Calculated properties

ScAgGe (P-62m) | r2SCAN | absorption of a small sphere in water (400 to 700 nm): 12 μm²/μm³ | absorption of a small sphere in water (700 to 1350 nm): 4.1 μm²/μm³
L12 TiZn₃ | r2SCAN | absorption of a small sphere in water (400 to 700 nm): 18 μm²/μm³ | absorption of a small sphere in water (700 to 1350 nm): 6.1 μm²/μm³
Ca1 Hf2 N6 Zr3 (C2/m, no. 12) | r2SCAN | absorption of a small sphere in water (400 to 700 nm): 49 μm²/μm³ | absorption of a small sphere in water (700 to 1350 nm): 2.8 μm²/μm³
Mg5 Zr1 (P4/mmm, no. 123) | r2SCAN | absorption of a small sphere in water (400 to 700 nm): 9.0 μm²/μm³ | absorption of a small sphere in water (700 to 1350 nm): 2.6 μm²/μm³
YPdSi2 (Cmcm) | r2SCAN | absorption of a small sphere in water (400 to 700 nm): 17 μm²/μm³ | absorption of a small sphere in water (700 to 1350 nm): 7.0 μm²/μm³
Cu4 In8 La1 (I4/mmm, no. 139) | r2SCAN | absorption of a small sphere in water (400 to 700 nm): 10 μm²/μm³ | absorption of a small sphere in water (700 to 1350 nm): 2.6 μm²/μm³
In8 Mg1 Ni6 (R3̄, no. 148) | r2SCAN | absorption of a small sphere in water (400 to 700 nm): 15 μm²/μm³ | absorption of a small sphere in water (700 to 1350 nm): 7.6 μm²/μm³
Ga1 Hf2 Mo1 (P4/mmm, no. 123) | r2SCAN | absorption of a small sphere in water (400 to 700 nm): 9.6 μm²/μm³ | absorption of a small sphere in water (700 to 1350 nm): 5.1 μm²/μm³
Zr4NbRu5 (P4/mmm) | r2SCAN | absorption of a small sphere in water (400 to 700 nm): 9.2 μm²/μm³ | absorption of a small sphere in water (700 to 1350 nm): 4.8 μm²/μm³
LaY2Ni4In2 (C2/m) | r2SCAN | absorption of a small sphere in water (400 to 700 nm): 19 μm²/μm³ | absorption of a small sphere in water (700 to 1350 nm): 6.2 μm²/μm³
NiRh2Pt (P4/mmm) | r2SCAN | absorption of a small sphere in water (400 to 700 nm): 8.6 μm²/μm³ | absorption of a small sphere in water (700 to 1350 nm): 2.0 μm²/μm³
Ni1 Pd1 Si2 (P2₁/m, no. 11) | r2SCAN | absorption of a small sphere in water (400 to 700 nm): 13 μm²/μm³ | absorption of a small sphere in water (700 to 1350 nm): 7.4 μm²/μm³
Ga2 Rh1 Sn1 (Cmcm, no. 63) | r2SCAN | absorption of a small sphere in water (400 to 700 nm): 12 μm²/μm³ | absorption of a small sphere in water (700 to 1350 nm): 3.7 μm²/μm³
Ba2 P3 Pd6 (P6̄2m, no. 189) | r2SCAN | absorption of a small sphere in water (400 to 700 nm): 17 μm²/μm³ | absorption of a small sphere in water (700 to 1350 nm): 5.6 μm²/μm³
Ni3 P4 Pt1 Y2 (P4̄m2, no. 115) | r2SCAN | absorption of a small sphere in water (400 to 700 nm): 16 μm²/μm³ | absorption of a small sphere in water (700 to 1350 nm): 6.2 μm²/μm³
SrY2Al9 (R-3m) | r2SCAN | absorption of a small sphere in water (400 to 700 nm): 11 μm²/μm³ | absorption of a small sphere in water (700 to 1350 nm): 3.3 μm²/μm³
Bi2 Ni1 Pd1 (P3̄m1, no. 164) | r2SCAN | absorption of a small sphere in water (400 to 700 nm): 15 μm²/μm³ | absorption of a small sphere in water (700 to 1350 nm): 3.6 μm²/μm³
Al1 Mg2 Pd1 Pt2 Zr3 (Amm2, no. 38) | r2SCAN | absorption of a small sphere in water (400 to 700 nm): 17 μm²/μm³ | absorption of a small sphere in water (700 to 1350 nm): 4.2 μm²/μm³
In3 Ir1 Nb12 (Pmmm, no. 47) | r2SCAN | absorption of a small sphere in water (400 to 700 nm): 12 μm²/μm³ | absorption of a small sphere in water (700 to 1350 nm): 3.6 μm²/μm³
Sc4PtCu2Zn (R-3m) | r2SCAN | absorption of a small sphere in water (400 to 700 nm): 25 μm²/μm³ | absorption of a small sphere in water (700 to 1350 nm): 7.9 μm²/μm³
Ni4 P4 V5 (I4/m, no. 87) | r2SCAN | absorption of a small sphere in water (400 to 700 nm): 13 μm²/μm³ | absorption of a small sphere in water (700 to 1350 nm): 4.6 μm²/μm³
Li4MgPt2Zn (P-4m2) | r2SCAN | absorption of a small sphere in water (400 to 700 nm): 25 μm²/μm³ | absorption of a small sphere in water (700 to 1350 nm): 3.4 μm²/μm³
Al3 Au1 Sr1 (I4mm, no. 107) | r2SCAN | absorption of a small sphere in water (400 to 700 nm): 16 μm²/μm³ | absorption of a small sphere in water (700 to 1350 nm): 6.0 μm²/μm³
BaMg2Si2 (P4/nmm) | r2SCAN | absorption of a small sphere in water (400 to 700 nm): 11 μm²/μm³ | absorption of a small sphere in water (700 to 1350 nm): 6.8 μm²/μm³
Al1 Cr8 Nb3 (R3m, no. 160) | r2SCAN | absorption of a small sphere in water (400 to 700 nm): 8.2 μm²/μm³ | absorption of a small sphere in water (700 to 1350 nm): 2.8 μm²/μm³
Mg1 Sn1 Te2 (R3̄m, no. 166) | r2SCAN+rVV10 | absorption of a small sphere in water (400 to 700 nm): 5.6 μm²/μm³ | absorption of a small sphere in water (700 to 1350 nm): 0.31 μm²/μm³
Au1 Pd1 Sn1 Y1 (F4̄3m, no. 216) | r2SCAN | absorption of a small sphere in water (400 to 700 nm): 27 μm²/μm³ | absorption of a small sphere in water (700 to 1350 nm): 3.7 μm²/μm³
Ba1 In6 Pd6 (Immm, no. 71) | r2SCAN | absorption of a small sphere in water (400 to 700 nm): 20 μm²/μm³ | absorption of a small sphere in water (700 to 1350 nm): 4.7 μm²/μm³
In4 Pt1 Sc5 (P4/mmm, no. 123) | r2SCAN | absorption of a small sphere in water (400 to 700 nm): 16 μm²/μm³ | absorption of a small sphere in water (700 to 1350 nm): 7.4 μm²/μm³
La1 Mg2 Pt1 Si1 (I4mm, no. 107) | r2SCAN | absorption of a small sphere in water (400 to 700 nm): 18 μm²/μm³ | absorption of a small sphere in water (700 to 1350 nm): 4.6 μm²/μm³
Ba2 In1 O6 Sc1 (Fm3̄m, no. 225) | r2SCAN | absorption of a small sphere in water (400 to 700 nm): 5.1 μm²/μm³ | absorption of a small sphere in water (700 to 1350 nm): 42 μm²/μm³
Hf3 Ni2 Si4 (C2/m, no. 12) | r2SCAN | absorption of a small sphere in water (400 to 700 nm): 13 μm²/μm³ | absorption of a small sphere in water (700 to 1350 nm): 4.9 μm²/μm³